First-principles data

DFT (r2SCAN) run on NpCoBeP2 [I-4m2] finished: net magnetic moment = 0.7 μB per atom
r2SCAN+rVV10 run on Ba2CdUS5 [Cmc2_1] finished: net magnetic moment = 0.2 μB per atom
DFT (r2SCAN) run on LuB12H12 [C2/c] finished: net magnetic moment = 0.0 μB per atom
DFT (r2SCAN) run on AgF2 [Cmce] finished: net magnetic moment = 0.0 μB per atom